First-principles data

HSE06 predicts that cadmium incorporated on the silver sublattice in YAgS2 (space group P3m1, trigonal) (1 of 9 replaced) (remark: doubtful: it includes the strain energy of another functional's geometry) has a substitutional energy of 1.3 eV.

r²SCAN predicts that the (11-20) Ba2Au2SnAs surface (space group P-6m2, hexagonal) (9.2 Å thick) has an electron work function of 3.4 eV.

HSE06 predicts that Cs3Al2GaBi3H3 (space group R3) (remark: doubtful) has a reciprocal of the direction-averaged inverse hole effective mass of 0.112 m_0.

PBEsol gives cobalt incorporated on the aluminum sublattice in Y3AlO6 (space group Cmc2_1, orthorhombic) (1 of 4 replaced) (remark: doubtful: the cell isn't fully relaxed) a net spin magnetic moment per cell of 4 μB and a largest atomic spin magnetic moment of 2.640 μB.

HSE12 gives Si3GeC4 (space group Amm2, orthorhombic) a calculated band-gap energy of 3.1 eV.

HSE06 predicts that Al substituting for Ga in CdGaSbTe (space group R3m) (1 in 7) has a calculated widest gap in the density of states around E_F of 0.733 eV and a calculated energy separation between the highest filled and lowest empty states of 0.733 eV.

PBEsol predicts that the (100) surface of YCuAs2 (space group I4/mmm) (7.7 Å film) has a DOS near E_F (about ±0.2 eV) of 0.389 states/eV per atom.

HSE06 predicts that molybdenum incorporated on the vanadium sublattice in ZrVAg (space group P4/nmm, tetragonal) (1 of 8 replaced) has a DOS near E_F (about ±0.4 eV) of 0.635 states/eV per atom.